DFT results

Crystal  Space group  Method  Remark  Formation energy [eV per atom]  expt.
NaLaZr2O6  P4/mmm  r²SCAN  -  -3.43  -
SiVP3  Pnma  GGA-PBE  -  -0.22  -
CSi5  Amm2  GGA-PBEsol  doubtful: it includes the strain energy of another functional's geometry  0.28  -
24R-SiC  -  MACE-MPA-0+D3(BJ) (machine-learned potential)  -  -0.32  SiC (3C, F-43m): formation enthalpy -62.7 kJ/mol (298 K)
ordered Na0.5Li0.5Se  P3m1  r²SCAN  -  -0.98  -
Hf2TiCrN4  P2/m  PET-OMat-S (machine-learned potential)  -  -1.43  -
Cd6SeS2Te3  P31m  LDA  -  -0.42  -
TaNbSe2Te2  P3m1  GGA-PBE  doubtful: it includes the strain energy of another functional's geometry  -0.60  -